Simulation summary

r²SCAN run on Ca3Ni3Ge [Cmcm] finished: interband imaginary permittivity ε″ at 3 eV = 8.6, interband imaginary permittivity ε″ at 5 eV = 3.9
r²SCAN run on Cu₁₈Ga [R3̄, rhombohedral] finished: interband imaginary permittivity ε″ at 0.5 eV = 52, interband imaginary permittivity ε″ at 0.75 eV = 14, interband imaginary permittivity ε″ at 1 eV = 5.8, interband imaginary permittivity ε″ at 1.25 eV = 3.0, interband imaginary permittivity ε″ at 1.5 eV = 1.9, interband imaginary permittivity ε″ at 2 eV = 6.9